r2SCAN gives a Ga atom (with a share of the trapped electrons; neighbours O at 1.86, 1.88 and 2.18 Å; nearest metal Zn at 2.44 Å; 1.67 Å from the defect) at an O vacancy holding one H (charge -1; as H on metal; the missing O was bonded to 1 In, 1 Ga and 2 Zn; nearest metals Ga at 1.7 Å, Zn at 1.9 Å, In at 2.4 Å, Zn at 2.5 Å and Ga at 3.5 Å) in melt-quenched amorphous InGaZnO4 (quench rate 3 K/ps) (remark: not checked against measurements; a learned potential made the glass; it may ionize in a larger cell; metals trap two of the electrons, and in HSE06 such forms are almost never as stable as charge +1; without the cell's charged background, about 0.2 eV higher per unit of positive charge; with the core hole its sign may differ) an initial-state Ga 1s binding-energy shift (relative to its element's mean in the defect-free film) of -0.41 eV and an initial-state Ga 1s binding-energy shift (relative to the same atom without the defect) of -0.29 eV. r2SCAN gives a Ga atom (bonded to 5 O; 2.44 Å from the defect) at an O vacancy holding two H (charge +2; as one H on metal and a hydroxyl; the missing O was bonded to 4 Ga; nearest metals Ga at 1.8 Å, Ga at 2.0 Å, Ga at 2.2 Å, Ga at 2.2 Å and Ga at 3.3 Å) in amorphous indium-gallium oxide (1:2 In:Ga) (remark: not checked against measurements; a learned potential made the glass; without the cell's charged background, about 0.2 eV higher per unit of positive charge; with the core hole its sign may differ) an initial-state Ga 1s binding-energy shift (relative to its element's mean in the defect-free film) of 0.43 eV and an initial-state Ga 1s binding-energy shift (relative to the same atom without the defect) of 0.41 eV. r2SCAN predicts that a Ga atom (bonded to 4 O; 3.58 Å from the defect) at an O vacancy holding one H (charge +1; as H on metal; the missing O was bonded to 1 In, 1 Ga and 2 Zn; nearest metals Ga at 1.7 Å, Zn at 2.1 Å, Zn at 2.3 Å, In at 2.8 Å and Ga at 3.5 Å) in amorphous In-Ga-Zn oxide (In:Ga:Zn = 1:3:2) (remark: not checked against measurements; a learned potential made the glass; without the cell's charged background, about 0.2 eV higher per unit of positive charge; with the core hole its sign may differ) has an initial-state Ga 1s binding-energy shift (relative to its element's mean in the defect-free film) of 0.36 eV and an initial-state Ga 1s binding-energy shift (relative to the same atom without the defect) of 0.01 eV. r2SCAN predicts that a Ga atom (bonded to 5 O; 3.00 Å from the defect) at interstitial H (charge -1; as a hydroxyl; nearest metals Ga at 2.5 Å, Ga at 2.5 Å, Ga at 2.8 Å, Ga at 3.0 Å and Ga at 3.0 Å) in amorphous Ga2O3 (remark: not checked against measurements; a learned potential made the glass; metals trap two of the electrons, and in HSE06 such forms are almost never as stable as charge +1; includes a lasting rearrangement of the glass; without the cell's charged background, about 0.2 eV higher per unit of positive charge; with the core hole its sign may differ) has an initial-state Ga 1s binding-energy shift (relative to its element's mean in the defect-free film) of -0.73 eV and an initial-state Ga 1s binding-energy shift (relative to the same atom without the defect) of -0.19 eV. r2SCAN gives a Ga atom (bonded to 4 O; 2.74 Å from the defect) at interstitial H (charge -1; as H on metal; nearest metals In at 1.8 Å, Ga at 2.7 Å, In at 2.8 Å, Ga at 2.9 Å and Ga at 3.1 Å) in amorphous indium-gallium oxide (1:1 In:Ga) (remark: not checked against measurements; a learned potential made the glass; usually not the lowest form at this charge; without the cell's charged background, about 0.2 eV higher per unit of positive charge; with the core hole its sign may differ) an initial-state Ga 1s binding-energy shift (relative to its element's mean in the defect-free film) of -0.03 eV and an initial-state Ga 1s binding-energy shift (relative to the same atom without the defect) of -0.06 eV. r2SCAN gives a Ga atom (bonded to 4 O; 3.46 Å from the defect) at interstitial H (charge +1; as a hydroxyl; nearest metals Zn at 2.4 Å, In at 2.4 Å, Zn at 2.6 Å, Ga at 2.7 Å and Zn at 2.9 Å) in amorphous mixed oxide of indium, gallium and zinc in the atomic proportions 2:2:1 (remark: not checked against measurements; a learned potential made the glass; without the cell's charged background, about 0.2 eV higher per unit of positive charge; with the core hole its sign may differ) an initial-state Ga 1s binding-energy shift (relative to its element's mean in the defect-free film) of 0.52 eV and an initial-state Ga 1s binding-energy shift (relative to the same atom without the defect) of 0.15 eV. r2SCAN predicts that a Ga atom (bonded to 4 O; 3.21 Å from the defect) at interstitial H (charge -1; as a hydroxyl; nearest metals Ga at 2.5 Å, Ga at 2.7 Å, In at 2.8 Å, In at 3.0 Å and Ga at 3.2 Å) in amorphous In-Ga-Zn oxide (In:Ga:Zn = 2:3:1) (remark: not checked against measurements; a learned potential made the glass; it may ionize in a larger cell; metals trap two of the electrons, and in HSE06 such forms are almost never as stable as charge +1; without the cell's charged background, about 0.2 eV higher per unit of positive charge; with the core hole its sign may differ) has an initial-state Ga 1s binding-energy shift (relative to its element's mean in the defect-free film) of -0.21 eV and an initial-state Ga 1s binding-energy shift (relative to the same atom without the defect) of 0.08 eV. r2SCAN predicts that a Ga atom (bonded to 4 O; 3.27 Å from the defect) at interstitial H (charge +1; as a hydroxyl; nearest metals Zn at 2.3 Å, Ga at 2.4 Å, Ga at 2.8 Å, Zn at 3.0 Å and Zn at 3.1 Å) in amorphous gallium-zinc oxide (1:2 Ga:Zn) (remark: not checked against measurements; a learned potential made the glass; includes a lasting rearrangement of the glass; without the cell's charged background, about 0.2 eV higher per unit of positive charge; with the core hole its sign may differ) has an initial-state Ga 1s binding-energy shift (relative to its element's mean in the defect-free film) of 0.27 eV and an initial-state Ga 1s binding-energy shift (relative to the same atom without the defect) of 0.03 eV. r2SCAN predicts that a Ga atom (bonded to 4 O; 2.73 Å from the defect) (the higher in shift of 2 such) at an O vacancy holding two H (charge +2; as one H on metal and a hydroxyl; the missing O was bonded to 1 Ga and 3 Zn; nearest metals Ga at 1.7 Å, Zn at 2.0 Å, Zn at 2.1 Å, Zn at 2.4 Å and Ga at 3.3 Å) in amorphous mixed oxide of indium, gallium and zinc in the atomic proportions 1:3:6 (remark: not checked against measurements; a learned potential made the glass; includes a lasting rearrangement of the glass; without the cell's charged background, about 0.2 eV higher per unit of positive charge; with the core hole its sign may differ) has an initial-state Ga 1s binding-energy shift (relative to its element's mean in the defect-free film) of 0.45 eV and an initial-state Ga 1s binding-energy shift (relative to the same atom without the defect) of 0.07 eV. r2SCAN predicts that a Ga atom (with a share of the trapped electrons; neighbours O at 1.86, 1.93 and 1.95 Å; nearest metal In at 2.69 Å; 2.95 Å from the defect) at interstitial H (charge -1; as a hydroxyl; nearest metals In at 2.4 Å, In at 2.5 Å, In at 2.9 Å, Ga at 2.9 Å and Ga at 3.3 Å) in amorphous In-Ga-Zn oxide (In:Ga:Zn = 3:1:1) (remark: not checked against measurements; a learned potential made the glass; metals trap two of the electrons, and in HSE06 such forms are almost never as stable as charge +1; without the cell's charged background, about 0.2 eV higher per unit of positive charge; with the core hole its sign may differ) has an initial-state Ga 1s binding-energy shift (relative to its element's mean in the defect-free film) of 0.25 eV and an initial-state Ga 1s binding-energy shift (relative to the same atom without the defect) of -0.07 eV. r2SCAN gives a Ga atom (bonded to 4 O; 3.35 Å from the defect) at an O vacancy holding two H (charge +2; as one H on metal and a hydroxyl; the missing O was bonded to 1 In and 2 Ga; nearest metals Ga at 1.6 Å, Ga at 2.0 Å, In at 2.6 Å, Ga at 3.2 Å and Ga at 3.3 Å) in amorphous mixed oxide of indium, gallium and zinc in the atomic proportions 1:4:1 (remark: not checked against measurements; a learned potential made the glass; without the cell's charged background, about 0.2 eV higher per unit of positive charge; with the core hole its sign may differ) an initial-state Ga 1s binding-energy shift (relative to its element's mean in the defect-free film) of -0.28 eV and an initial-state Ga 1s binding-energy shift (relative to the same atom without the defect) of 0.24 eV. r2SCAN gives a Ga atom (with a share of the trapped electrons; neighbours O at 1.81, 1.87 and 1.88 Å; nearest metal Ga at 2.71 Å; 1.64 Å from the defect) at an O vacancy (charge 0; the missing O was bonded to 2 Ga and 1 Zn; nearest metals Ga at 1.4 Å, Ga at 1.6 Å, Zn at 1.7 Å, Ga at 3.1 Å and Ga at 3.5 Å) in amorphous mixed oxide of indium, gallium and zinc in the atomic proportions 1:1:4 (remark: not checked against measurements; a learned potential made the glass; with the core hole its sign may differ) an initial-state Ga 1s binding-energy shift (relative to its element's mean in the defect-free film) of 0.26 eV and an initial-state Ga 1s binding-energy shift (relative to the same atom without the defect) of 0.42 eV.